First-principles data

oxygen interstitial near the interface between orthorhombic Hf0.5Zr0.5O2(100) and amorphous SiO2, 0.4 Å into the orthorhombic Hf0.5Zr0.5O2 from interface 1, bonded to 1 Hf + 2 O at charge +2, bonded to 1 Hf + 1 Si + 1 Zr at charge -2 by hybrid DFT (HSE06) (remark: one site in one model; a metastable level; the defect moves or rebonds away from this site; this method missed its lab check; includes rebonding) => vertical level above valence band of orthorhombic Hf0.5Zr0.5O2 (charge -1 to -2) 3.92 eV, relaxation energy after the vertical transition (charge -1 to -2) 2.37 eV, mass-weighted displacement ΔQ between the charge states (-1/-2) 6.5 amu^½ Å